DFT results

In₂CaSr₂As₄ in C2/m | DFT-HSE06 | mean distance from Sr to its 5 nearest neighbours: 3.138 Å | mean distance from Ca to its 5 nearest neighbours: 3.087 Å
Sr2LaTaO6 in C2/m | DFT-r2SCAN | mean distance from Sr to its 5 nearest neighbours: 2.566 Å
Al₂SrO₄ in C2 | DFT-PBEsol | mean distance from Sr to its 5 nearest neighbours: 2.566 Å